Simulation summary

Formula  Theory  Remark  γGB [J/m^2]  Interfacial excess volume per unit area [angstrom]
Σ65 (11 3 0)[001] symmetric tilt grain boundary in bcc Mo  r²SCAN  this method missed its lab check  2.139  0.25